RPBE//rev-vdW-DF2 run on reaction Al(Me-amd)(CH3)* → Al(Me-amd)* + CH3* on Ru(10-11), Me-amd: N,N'-dimethylacetamidinate (remark: this method puts whole depositions too far uphill) finished: reaction energy (each species adsorbed separately) = 0.10 eV
optB88-vdW//rev-vdW-DF2 run on the reaction MoF* + H* → Mo* + HF* on Mo(110) (remark: this method puts whole depositions too far uphill) finished: reaction energy (each species adsorbed separately) = 1.87 eV
rev-vdW-DF2//r²SCAN+rVV10 run on hydroxylated α-cristobalite SiO2(101) with 4.9 single silanols per nm², reaction O-Zr(C5H5)(NMe2)2* + H → O-Zr(C5H5)(NMe2)* + HNMe2 (ligand's removal by a hydrogen atom; following O-H* + ZrCp(NMe2)3 → O-Zr(C5H5)(NMe2)2* + HNMe2; the grafted Zr is bonded to one O of the surface), in-plane supercell area 1.63 nm² (remark: not checked against measurements) finished: reaction energy (from the separated reactants to the separated products, at the best site found) = -0.64 eV